Calculated properties

Crystal  Space group  Theory  Result
ZrSb2O7  C2/c  the study of doping limits (r2SCAN, against HSE06's band edges)  p-type Fermi level limit above Ev 2.63 eV; n-type dopability limit below the conduction-band minimum (CBM) 0.54 eV
Tl2YScTe4  R-3m  the study of doping limits (r2SCAN+rVV10, against HSE06's band edges)  p-type Fermi level limit above Ev -1.28 eV; n-type dopability limit below the conduction-band minimum (CBM) 0.33 eV
CsAlSb4  Pnma  the study of doping limits (r2SCAN, against HSE06's band edges)  p-type Fermi level limit above Ev -0.14 eV; n-type dopability limit below the conduction-band minimum (CBM) -0.60 eV
NaInS2  R-3m  the study of doping limits (r2SCAN, against HSE06's band edges)  p-type Fermi level limit above Ev 0.56 eV; n-type dopability limit below the conduction-band minimum (CBM) 0.18 eV; larger of the n-type and p-type doping limits 0.56 eV
pyrochlore Er2Pt2O7  -  the study of doping limits (r2SCAN, against HSE06's band edges)  p-type Fermi level limit above Ev -0.75 eV
HfSn2O6  Pmma  the study of doping limits (r2SCAN, against HSE06's band edges)  p-type Fermi level limit above Ev 0.76 eV
ordered Sn0.5Ge0.5O2  P2/c  the study of doping limits (r2SCAN, against HSE06's band edges)  p-type Fermi level limit above Ev 1.22 eV; n-type dopability limit below the conduction-band minimum (CBM) -1.70 eV
ordered CaSe0.5S0.5  P3m1  the study of doping limits (r2SCAN+rVV10, against HSE06's band edges)  p-type Fermi level limit above Ev -0.71 eV; n-type dopability limit below the conduction-band minimum (CBM) -1.26 eV; larger of the n-type and p-type doping limits -0.71 eV
FeSi-type RuSi  P213  the study of doping limits (r2SCAN, against HSE06's band edges)  p-type Fermi level limit above Ev -1.12 eV; n-type dopability limit below the conduction-band minimum (CBM) -0.31 eV
half-Heusler ZrNiSn  F-43m  the study of doping limits (r2SCAN+rVV10, against HSE06's band edges)  p-type Fermi level limit above Ev -0.47 eV; n-type dopability limit below the conduction-band minimum (CBM) -1.04 eV
AlIrCl6  P2/c  the study of doping limits (r2SCAN+rVV10, against HSE06's band edges)  p-type Fermi level limit above Ev -1.16 eV; n-type dopability limit below the conduction-band minimum (CBM) 0.72 eV
CaSnTe2  Cmcm  the study of doping limits (r2SCAN+rVV10, against HSE06's band edges)  p-type Fermi level limit above Ev -0.52 eV
LiLa2NbO6  P21/c  the study of doping limits (r2SCAN, against HSE06's band edges)  p-type Fermi level limit above Ev 1.70 eV; n-type dopability limit below the conduction-band minimum (CBM) 0.81 eV
rock-salt MgSe  Fm-3m  the study of doping limits (r2SCAN, against HSE06's band edges)  p-type Fermi level limit above Ev -0.08 eV; n-type dopability limit below the conduction-band minimum (CBM) -0.29 eV; larger of the n-type and p-type doping limits -0.08 eV
TeO3  Pnma  the study of doping limits (r2SCAN, against HSE06's band edges)  p-type Fermi level limit above Ev 1.17 eV; n-type dopability limit below the conduction-band minimum (CBM) -2.04 eV
In2(CN2)3  R-3c  the study of doping limits (r2SCAN, against HSE06's band edges)  p-type Fermi level limit above Ev 1.37 eV; n-type dopability limit below the conduction-band minimum (CBM) -0.35 eV; larger of the n-type and p-type doping limits 1.37 eV